Calculated properties

According to r2SCAN+rVV10, the reaction Ta-N + H2O → Ta-OH + H-N of one molecule with one Ta-N bond in glassy Ta3N5 (at one 2.09 Å bond picked as typical, with the attacked Ta bonded to 5 N, and the leaving N to 4 Ta at angles of 97°, 99° and 148° to the bond, with the molecule beside it, before it reacts) (remark: a learned potential made the glass; other bonds change too) has a Bader charge of the attacked Ta of 2.61 e, a Bader charge of the leaving N of -1.59 e, a Bader charge of the molecule's O of -1.31 e and a Bader charge of the transferred H of 0.64 e.
At the r2SCAN+rVV10 level, the reaction Ta-O + H2O → Ta-OH + H-O of one molecule with one Ta-O bond in glassy Ta2O5 (at one 2.05 Å bond picked as typical, with the attacked Ta bonded to 6 O, and the leaving O to 3 Ta at angles of 108° and 124° to the bond, at the transition state) (remark: a learned potential made the glass; other bonds change too; the attacked bond doesn't fully break; a higher saddle may lie on the way) shows a Bader charge of the attacked Ta of 2.91 e, a Bader charge of the leaving O of -1.32 e, a Bader charge of the molecule's O of -1.27 e and a Bader charge of the transferred H of 0.64 e.